Ag-In compound Ag₄In₃ in I4/mmm
functional: r2SCAN
formation energy from the elements: -0.02 eV atom⁻¹

AsAt₃ in R3̄
functional: PET-MAD-S 1.6+D3(BJ) (machine-learned potential)
remark: without LO-TO splitting
top zone-centre optical mode: 191 cm-1

Ti3MoSi4C8 in R3m
functional: MS1
DOS within ~0.4 eV of EF: 0.217 states/eV per atom

Ti5Ru4Al in P4/mmm
functional: PBEsol
DOS within ~0.2 eV of EF: 0.496 states/eV per atom
Voigt–Reuss–Hill shear modulus: 98.28 GPa
modulus of elasticity (Hill average): 253.0 GPa
second-order elastic constant C11: 378.0 GPa
second-order elastic constant C12: 111.2 GPa
second-order elastic constant C13: 140.8 GPa